Computed values

r²SCAN+rVV10//rev-vdW-DF2 predicts that the reaction CH2C* → CH2* + C* on Rh(100) (remark: not checked against measurements) has a reaction energy for separately adsorbed reactants and products of -0.40 eV. HSE06 ΔSCF on r²SCAN+rVV10 geometries predicts that a C atom (bonded to 2 H and C, and to N of the surface) of intact adsorbed C2H4 on clean β-Si3N4(0001) slab (at a coverage of 0.67/nm²) (remark: its lab check passed, but had no case like this; the surface is metastable, as it has a lower form) has a C 1s BE (vs. E_vac of the adsorbate-free surface, one-point calibration to experiment) of 291.48 eV. PBEsol on HSE06 geometries predicts that a complex of As at a substitutional site and S at a substitutional site in Si (silicon) (charge 0, spin 1/2, about Cs symmetry, nucleus: S with 3 Si at 2.28 to 2.31 Å, part of the defect, 2.3 Å from the atom with the most spin) (remark: the cell is far too small for this state; the isotropic part lacks core polarization) has an isotropic ³³S hyperfine constant of 118 MHz and a uniaxial hyperfine constant (A∥ − a)/2 of sulfur-33 of 0.89 MHz. harmonic transition-state theory on optB88-vdW//rev-vdW-DF2 predicts that the reaction HI* → H* + I* on Al/Co-terminated CoAl(110) precovered with 3.3 I per nm² (slab cell with a surface area of 0.91 nm²) (remark: the same calculation in rev-vdW-DF2 missed its lab check on clean surfaces' barriers; any barrier to entering the layer is left out; the saddle is mainly another motion than the bond's breaking) has a log10(sr) at 300 °C, with sr the reactive sticking coefficient without blocking by the layer of 0.0. harmonic transition-state theory on rev-vdW-DF2 predicts that SiHCl3(a) → SiHCl2(a) + Cl(a) on Si-terminated t-WSi2(112) predosed to a coverage of 14.5 F atoms/nm² (slab cell with a surface area of 1.24 nm²) (remark: this method missed its lab check on clean surfaces' barriers; the layer has a lower arrangement that the search missed; the surface itself rearranges; counts from the reactant's rearranged layer; the top may be too high, as its layer is in a higher form than the reactant's; may include a further rebuilding of the surface; only an estimate, as no saddle converged) has a log10(sr) at 300 °C, with sr the reactive sticking coefficient without blocking by the layer of -20.5. optB88-vdW//rev-vdW-DF2 predicts that the reaction Ni(iPr-amd)2* → Ni(CH3CH(CH2)NC(CH3)NCH(CH3)CH3)(iPr-amd)* + H* on Al/Ni-terminated NiAl(110) precovered with 3.0 C2H5 per nm² (1.64 nm² cell, iPr-amd: N,N'-diisopropylacetamidinate) (remark: the same calculation in rev-vdW-DF2 missed its lab check on clean surfaces' barriers; the surface itself rearranges; any barrier to entering the layer is left out) has an Ea,app (from the gas-phase reactant) of -0.30 eV. a mean-field microkinetic model on r²SCAN+rVV10//rev-vdW-DF2 (worse than guessing on published processes) predicts that thermal ALD of Mo3Si on Si-terminated Mo3Si(110) from Mo(N(CH3)2)4, then Si2H6 (doses: 10 Pa for 2 s then 100 Pa for 10 s, with 5 s purges) (remark: this model missed its lab check; growth from the precursor alone may be false; the model has no sink for the precursor's carbon, so any that stays limits growth; saturation is unsure, as dense layers rebuild the surface; no growth of Mo3Si, with solid C favoured; that may be false, as this functional puts deposition too far uphill; the precursor alone deposits more if its residues can form a compound; not yet steady) has a net GPC (Mo, 400 °C) of 0.14 atoms/nm² and a net GPC (Si, 400 °C) of 0.27 atoms/nm². r²SCAN predicts that C on B's site next to Si on B's site in h-BN in P63/mmc (at the measured lattice, charge 0, C1 symmetry, atom: the defect's C, with 3 N as neighbours) has a highest local vibrational mode (LVM) frequency with only this atom allowed to move of 1268 cm^-1, a single-atom vibrational frequency along the axis of intermediate stiffness with all other atoms frozen of 1148 cm^-1 and a lowest vibrational wavenumber from the single-atom partial Hessian (all other atoms frozen) of 650 cm^-1. HISS predicts that a near-interface Si dangling bond backed by three Si, HfO2 on Si(001) (0.7 Å into the Si from interface 2, the lower (001) face of Si against HfO2, total charge 0, reaction: Si-F + H2O → Si-OH + HF) (remark: one path at one site in one model; an end point may not be fully relaxed; more than one step, with one saddle converged; the path dips below its start; not checked against measurements) has a forward energy barrier of 0.78 eV. HSE06 on r²SCAN+rVV10 geometries gives antipolar orthorhombic (Pbca) Hf0.5Zr0.5O2 with Ca on 3.12% of the cation sites and W on 3.12% of the cation sites (stress-free, one quasi-random Hf15Zr15CaWO64 cell) (remark: not checked against measurements) a calculated energy band gap (counting any defect levels) of 3.94 eV. RPBE on rescaled r²SCAN geometries predicts that Pd2Al3 in P-3m1 has a bulk DOS at the Fermi level of 0.251 states/(eV atom). r²SCAN predicts that a Zn atom (bonded to 4 O at 1.92 to 2.11 Å) in amorphous oxide of In and Zn in the atomic ratio 1:5 (sample 4, generated by quenching, no defect introduced) (remark: such values missed their lab check; a learned potential made the glass; the sign means little, as η is near 1) has a zinc-67 quadrupolar coupling C_Q of 20.4 MHz and a quadrupolar asymmetry parameter ηQ of 0.98. r²SCAN+rVV10 predicts that the etch step *InCl2 + Cl2(g) → *InCl2-Cl + Cl (on 1 As and 1 In), where Cl is shared with In (Cl2 splitting its Cl-Cl bond; once the site has reacted with 2 Cl2) on clean In0.5Ga0.5As(110) (1.46 nm² slab cell) (remark: not checked against measurements; a barrierless path may exist; a lower path may exist; a surface atom is also pulled from its site; the alloy is an ordered stand-in; the saddle may be that of another motion) has an activation energy barrier, intermediate as reference of 0.30 eV, a TS energy relative to separated reactants of -0.47 eV and an effective barrier, defined as the largest rise from any state to a later state of 0.30 eV. HSE06-D3(BJ)//r²SCAN+rVV10 gives the reaction SnH2* → Sn* + H2(g) (elimination from an adsorbed fragment; the group's H leaves with one of its own H atoms) bridging neighbouring atoms of two dimers in one row (Ge and Ge) on otherwise H-covered Ge(001)-2×1 (2.56 nm² cell) (remark: not checked against measurements) an energy barrier of 1.67 eV and an energy barrier of the reverse surface reaction, from adsorbed products of 1.30 eV. RPBE//r²SCAN+rVV10 predicts that the etch reaction SnF4(s) + C2H6(g) → SnF3(C2H5)(g) + HF(g) of SnF4 bulk phase in I4/mmm (remark: only r2SCAN+rVV10 has a lab check's verdict) has an overall reaction energy per atom removed of 0.57 eV. RPBE + Boltzmann transport gives CoGe2Y in Cmcm, No. 63 (remark: the same calculation in r2SCAN missed its lab check) a ρph along the a axis at 295 K of 21.4 uOhm cm, a b-axis phonon-limited resistivity at 295 K of 70.2 uOhm cm, a c-axis phonon-limited resistivity at 295 K of 16.9 uOhm cm and a direction-averaged phonon-limited resistivity at 295 K of 24.9 uOhm cm. harmonic transition-state theory on r²SCAN+rVV10//rev-vdW-DF2 gives the reaction Si2H6* → 2 SiH3* on Si-terminated PtSi(011) (axes b < a < c) precovered with 5.1 F per nm² (slab cell with a surface area of 1.58 nm²) (remark: the same calculation in rev-vdW-DF2 missed its lab check on clean surfaces' barriers; only an estimate, as no saddle converged) a lg(k_rev/s⁻¹) at 300 °C, site-normalised, unit coverages of -8.5 and a log10(sr) at 300 °C, with sr the reactive sticking coefficient without blocking by the layer of -17.5. r²SCAN ΔSCF on r²SCAN+rVV10 geometries predicts that a Si atom (in Cl3Si; bonded to 3 Cl, and to Ti of the surface) of the adsorbed product of the step Si2Cl6 → SiCl3* + SiCl3* (SiCl3 = trichlorosilyl) on bare rutile-phase TiO2 (110) substrate (at a coverage of 0.87/nm²) (remark: not checked against measurements; the product may have lower forms) has a Si 2p3/2 core-level shift with respect to Si bound to 3 Cl and another Si in gaseous Si2Cl6 of -2.19 eV, an initial-state contribution to the Si 2p3/2 core-level shift relative to Si bonded to 3 Cl and Si in gas-phase Si2Cl6 of -0.70 eV and a ΔBE_final-state(Si 2p3/2) vs. Si bonded to 3 Cl and Si in Si2Cl6(g) of -1.49 eV. harmonic transition-state theory on rev-vdW-DF2 predicts that the reaction MoCp(CO)2(NO)* → MoCp(CO)2* + NO* on Mo(321) precovered with 10.8 H per nm² (slab cell with a surface area of 1.67 nm²) (remark: this method missed its lab check on clean surfaces' barriers; a lower path, on which other bonds change too, may exist; may be too fast, as any rise to the separated fragments isn't counted) has a log10(sr) at 300 °C, with sr the reactive sticking coefficient without blocking by the layer of 0.0. PBEsol on HSE06 geometries predicts that a complex of La replacing Hf and Nb replacing Hf in monoclinic hafnium oxide (charge -1, spin 1/2, about C1 symmetry, nucleus: Nb with 7 O at 1.97 to 2.27 Å, part of the defect and with the most spin) (remark: not checked against measurements) has a ⁹³Nb quadrupole coupling constant e²Qq/h of -104 MHz. B3LYP-D4/C-PCM with no outer waters gives the aqueous [Pb(C6H4O7)(H2O)]²⁻ ion (distorted seesaw, singlet, ligand bound by 1 alcohol O and 2 carboxyl O; ligand, in any protonation state: citrate) an O–H distance for the bond involving the most positive hydrogen atom of 0.969 Å, a zero point energy EZP of 336.1 kJ mol⁻¹ and a coordination number of Pb of 4. HSE gives Mn on Mg's site in MgO in Fm-3m (charge +2, spin 3/2, about Oh symmetry, nucleus: Mn with 6 O at 1.93 Å, part of the defect and with the most spin) (remark: transition-metal guests' couplings missed their lab check; the orbital term is left out, and may be large) a ⁵⁵Mn isotropic hyperfine coupling constant of -122 MHz and a dipolar part T of the ⁵⁵Mn hyperfine interaction (A∥ = a_iso + 2T) of 0.00 MHz. r²SCAN+rVV10 gives the reaction O-VO(OiPr)2* → O-VHO(OiPr)* + Me2C=O (β-hydride elimination; following O-H* + VO(OiPr)3 → O-VO(OiPr)2* + iPrOH; the grafted V is bonded to one O of the surface) on α-cristobalite SiO2(101) with 4.9 single silanols per nm² (1.63 nm² cell) (remark: not checked against measurements) a reaction energy to the separated products of 2.62 eV, a best-site reaction energy, products separated of 2.45 eV, a ΔEr to the adsorbed product state, prior to desorption of 1.68 eV and a desorption energy of the gaseous product of 0.94 eV. GGA-PBEsol gives a single Ni adatom on 4H-SiC(0001) with one H bonded to each top Si atom (remark: the same calculation in r2SCAN+rVV10 missed its lab check on barriers) a lowest hopping diffusion barrier of 0.633 eV. r²SCAN predicts that an O atom (neighbours In at 2.08 Å (which has 5 O), In at 2.12 Å (5 O), In at 2.21 Å (6 O), Zn at 2.25 Å (5 O); 3.72 Å from the defect) at an O vacancy holding two H (charge 0; as two H on metals; the missing O was bonded to 3 In; nearest metals In at 1.8 Å, In at 2.3 Å, In at 2.4 Å, In at 3.1 Å and In at 3.3 Å) in amorphous In-Zn oxide (In:Zn = 5:1) (remark: such values missed their lab check; a learned potential made the glass) has a ¹⁷O C_Q of 4.35 MHz and a quadrupolar asymmetry parameter ηQ of 0.39. harmonic transition-state theory on r²SCAN+rVV10//rev-vdW-DF2 predicts that AlH2* + CuCl* → AlH2Cl* + Cu* on Al/Cu-terminated η2-CuAl(001) (b < c < a setting) (remark: the same calculation in rev-vdW-DF2 missed its lab check on barriers; the saddle is only one stage's, and another may be higher; DFT didn't follow the whole path) has a log₁₀(k1/s⁻¹), forward step, per site with θ = 1 for each adsorbed reactant, T = 200 °C of 9.6, a log₁₀(k1/s⁻¹), forward step, per site with θ = 1 for each adsorbed reactant, T = 300 °C of 10.4, a log₁₀(k1/s⁻¹), forward step, per site with θ = 1 for each adsorbed reactant, T = 400 °C of 10.9 and a lg(k_rev/s⁻¹) at 300 °C, site-normalised, unit coverages of 13.1. r²SCAN on HSE06 geometries gives W replacing Hf in HfZrO4 (HZO) in Pc, No. 7 (polar orthorhombic phase, Hf and Zr in alternate (001) planes, charge -2, spin 1, about C1 symmetry, nucleus: O with 1 Hf at 2.03 Å, 2 Zr at 2.08 to 2.81 Å and 1 W at 2.10 Å, 2.1 Å from the atom with the most spin) (remark: this charge is never the stable one; in a test radical the isotropic part was over 25% off the all-electron value) a Fermi contact hyperfine coupling a_iso of ¹⁷O of -1.43 MHz and an anisotropic ¹⁷O hyperfine coupling constant b (A∥ = a + 2b) of 2.18 MHz. r²SCAN+rVV10 gives a top La atom (originally bonded to 9 F) carrying 1 NH2 (the surface has 1 F fewer) on LaF3(0001) (1.33 nm² cell) a q_Bader(La) of 2.35 e, a Q_Bader(ligands, total) of -0.65 e, a displacement of the La atom away from the surface of 0.01 Å, a length of the shortest bond between La and a surface atom of 2.40 Å and a number of surface bonds retained by the La atom of 8. DD-RSH-CAM predicts that interstitial Ni in α-quartz GeO2 in P3121 (remark: a lower state may be missing; less sure for a partly filled d or f shell; a charge may not be stable; the host's gap may be too wide; this method missed its lab check) has an E(0/-) - E_VBM of 8.37 eV and an E_CBM - E(0/-) of 0.01 eV. DD-PBE0 on HSE06 geometries predicts that a complex of C replacing O and La replacing Al in alpha-alumina (charge +1, spin 1/2, about C1 symmetry, nucleus: O with 4 Al at 1.83 to 1.97 Å, 2.6 Å from the atom with the most spin) (remark: this charge is never the stable one) has a Fermi contact hyperfine coupling a_iso of ¹⁷O of -25.1 MHz, an anisotropic ¹⁷O hyperfine coupling constant b (A∥ = a + 2b) of -6.94 MHz, a ¹⁷O nuclear quadrupole coupling e²Qq/h of 2.53 MHz and a Voronoi atomic spin population ρ of 0.042 electrons. r²SCAN predicts that a Ga atom (bonded to 4 O; 2.97 Å from the defect) at an O vacancy holding two H (charge 0; as two H on metals; the missing O was bonded to 4 In; nearest metals In at 2.2 Å, In at 2.2 Å, In at 2.3 Å, In at 2.4 Å and Ga at 3.7 Å) in amorphous oxide of In and Ga in the atomic ratio 2:1 (remark: not checked against measurements; a learned potential made the glass; with the core hole its sign may differ) has an initial-state Ga 1s core-level binding energy shift relative to the Ga average in the defect-free film of -0.24 eV and a change in the atom's initial-state Ga 1s binding energy on introducing the defect of 0.07 eV. PBEsol on r²SCAN geometries predicts that substitutional Si on the Pd site in amorphous Pd80Si20 (avg. over sites) (remark: not checked against measurements; a learned potential made the glass) has a site-substitution energy against elemental bulk Si and Pd of -0.41 eV.